DFT results

According to HISS, a sheet of TaSeTe (P3m1) (4 layers) has a D(E) averaged from about 0.2 eV below to about 0.2 eV above EF of 0.516 states/eV per atom.
At the TASK level, tetragonal CrW₈ (I4/mmm, tetragonal) shows a D(E) averaged from about 0.2 eV below to about 0.2 eV above EF of 0.398 states/eV per atom.
At the WC level, a (101̄0)-oriented trigonal As₂BiY₃ surface (P3̄m1, trigonal) (3.6 Å thick film) shows a D(E) averaged from about 0.2 eV below to about 0.2 eV above EF of 0.205 states/eV per atom.
According to PBEsol, tetragonal Ga₃Rh₂Ru (P4/mmm, tetragonal) has a D(E) averaged from about 0.2 eV below to about 0.2 eV above EF of 0.293 states/eV per atom, a Hill shear modulus of 95.06 GPa, a Young's modulus (Voigt–Reuss–Hill average) of 249.0 GPa, an elastic stiffness constant C11 of 342.3 GPa, an elastic stiffness constant C12 of 157.7 GPa and an elastic stiffness constant C13 of 154.1 GPa.
According to r2SCAN, a (1 1 0)-oriented cubic MnTiW₂ surface (F4̄3m, cubic) (10.8 Å thick film) has a D(E) averaged from about 0.2 eV below to about 0.2 eV above EF of 0.751 states/eV per atom, a spin polarisation of the electronic states near the Fermi level of -16.26 % and a largest on-site spin moment of 3.660 μ_B.
At the LDA level, a (101̄1)-oriented hexagonal Ag₃Au₃Ga surface (P6₃/m, hexagonal) (7.6 Å thick film) shows a D(E) averaged from about 0.2 eV below to about 0.2 eV above EF of 0.413 states/eV per atom.
At the LDA level, a (0 1 0)-oriented monoclinic NbRh surface (P2₁/m, monoclinic) (11.4 Å thick film) shows a D(E) averaged from about 0.2 eV below to about 0.2 eV above EF of 1.006 states/eV per atom.
According to r2SCAN+SOC, a (101̄1)-oriented hexagonal Pt₂Te surface (P6₃/mmc, hexagonal) (12.6 Å thick film) has a D(E) averaged from about 0.2 eV below to about 0.2 eV above EF of 0.503 states/eV per atom.
At the LDA level, a (1 1 0)-oriented tetragonal AlPtRuTi surface (P4mm, tetragonal) (11.1 Å thick film) shows a D(E) averaged from about 0.2 eV below to about 0.2 eV above EF of 0.396 states/eV per atom.
According to optB88-vdW, a slab cut parallel to the (100) plane of Ge₂Hf (roughly 8 Å in thickness, outermost Ge sites occupied by Si) has a D(E) averaged from about 0.2 eV below to about 0.2 eV above EF of 0.704 states/eV per atom.
According to r2SCAN, Hf2Co2In (P4/mbm) has a D(E) averaged from about 0.2 eV below to about 0.2 eV above EF of 0.801 states/eV per atom.
At the HSE06 level, a (0 0 1)-oriented tetragonal Ga₂NY₄ surface (I4/mmm, tetragonal) (14.8 Å thick film) shows a D(E) averaged from about 0.2 eV below to about 0.2 eV above EF of 0.448 states/eV per atom.
At the HSE06 level, a slab cut parallel to the (100) plane of Ag₃Au₄Pd (~10 Å slab cut parallel to {110} of the tetragonal parent structure, with Li occupying the outermost Ag sites) shows a D(E) averaged from about 0.2 eV below to about 0.2 eV above EF of 0.233 states/eV per atom.
According to HSE06, a slab cut parallel to the (110) plane of AgMg₃Sr₄ (roughly 11 angstroms thick, using the ordered phase's crystallographic axes, outermost strontium atoms replaced by europium) has a D(E) averaged from about 0.2 eV below to about 0.2 eV above EF of 0.714 states/eV per atom, a spin polarisation of the electronic states near the Fermi level of -6.71 % and a largest on-site spin moment of 7.117 μ_B.
At the r2SCAN level, a (1 1 0)-oriented tetragonal Nb₄RhTa₃ surface (P4/mmm, tetragonal) (9.2 Å thick film) shows a D(E) averaged from about 0.2 eV below to about 0.2 eV above EF of 1.120 states/eV per atom.
At the BEEF-vdW level, monoclinic Al₃Cu₂Sr₄ (C2/m, monoclinic) shows a D(E) averaged from about 0.2 eV below to about 0.2 eV above EF of 0.658 states/eV per atom.
At the HSE06 level, a (101̄0)-oriented hexagonal Ca₂In₃Rh surface (P6₃/mmc, hexagonal) (15.3 Å thick film) shows a D(E) averaged from about 0.2 eV below to about 0.2 eV above EF of 0.444 states/eV per atom.
According to HSE06, the (100) surface of BaMg2AgSi (I4mm) (4.5 Å film) has a D(E) averaged from about 0.2 eV below to about 0.2 eV above EF of 0.398 states/eV per atom.
At the r2SCAN level, a slab cut parallel to the (100) plane of Al₂HfTi₂ (roughly 7 angstroms thick, using the ordered phase's crystallographic axes, outermost aluminum atoms replaced by gallium) shows a D(E) averaged from about 0.2 eV below to about 0.2 eV above EF of 1.051 states/eV per atom.
At the r2SCAN level, Pt3Cu (R-3m) shows a D(E) averaged from about 0.2 eV below to about 0.2 eV above EF of 1.131 states/eV per atom and a mean carrier speed at the Fermi energy of 4.268 10⁵ m/s.
According to r2SCAN, tetragonal CuIrRu (P4/nmm, tetragonal) has a D(E) averaged from about 0.2 eV below to about 0.2 eV above EF of 0.697 states/eV per atom.
At the PBEsol level, a (11-20) film of ScVB4 (about 8 Å thick) shows a D(E) averaged from about 0.2 eV below to about 0.2 eV above EF of 0.354 states/eV per atom.
According to r2SCAN, the (10-10) surface of Mg3Y3Au2Ga (P-62m) (13.1 Å film) has a D(E) averaged from about 0.2 eV below to about 0.2 eV above EF of 0.682 states/eV per atom.
At the HSE12 level, a (1 0 0)-oriented tetragonal NbW₈ surface (I4/mmm, tetragonal) (9.5 Å thick film) shows a D(E) averaged from about 0.2 eV below to about 0.2 eV above EF of 0.382 states/eV per atom.
At the HSE06 level, a (0 1 0)-oriented orthorhombic GaNi₂Y₂ surface (Immm, orthorhombic) (7.9 Å thick film) shows a D(E) averaged from about 0.2 eV below to about 0.2 eV above EF of 0.628 states/eV per atom.
At the PBEsol level, a (101̄0)-oriented hexagonal Ga₃Ge₂Mg₃Pt surface (P6̄2m, hexagonal) (17.5 Å thick film) shows a D(E) averaged from about 0.2 eV below to about 0.2 eV above EF of 0.310 states/eV per atom.
At the MS0 level, a nanosheet of monoclinic PdTe₄V (Cm, monoclinic) (2 layers thick) shows a D(E) averaged from about 0.2 eV below to about 0.2 eV above EF of 0.377 states/eV per atom, a spin polarisation of the electronic states near the Fermi level of -9.02 % and a largest on-site spin moment of 1.453 μ_B.
According to LDA, a (1 1 0)-oriented cubic MgRhRuSi surface (F4̄3m, cubic) (10.5 Å thick film) has a D(E) averaged from about 0.2 eV below to about 0.2 eV above EF of 0.535 states/eV per atom.
At the HSE06 level, cubic HfMgZn₂ (Fm3̄m, cubic) shows a D(E) averaged from about 0.2 eV below to about 0.2 eV above EF of 0.222 states/eV per atom and a mean carrier speed at the Fermi energy of 7.612 10⁵ m/s.
At the HSE06 level, a (101̄0)-oriented hexagonal Al₃RhSc₃Si₂ surface (P6̄2m, hexagonal) (22.8 Å thick film) shows a D(E) averaged from about 0.2 eV below to about 0.2 eV above EF of 0.268 states/eV per atom.
According to rev-vdW-DF2, a (112̄0)-oriented rhombohedral CoS₆Ti₃ surface (R3̄, rhombohedral) (11.5 Å thick film) has a D(E) averaged from about 0.2 eV below to about 0.2 eV above EF of 0.535 states/eV per atom.
At the HSE12s level, the (101) surface of Ti3Cu2Ga (P4/mmm) (10.8 Å film) shows a D(E) averaged from about 0.2 eV below to about 0.2 eV above EF of 0.792 states/eV per atom.